DFT results

HSE predicts that cubic AgPt6Mg (No. 225) has a computed energy band gap of 0.0 eV.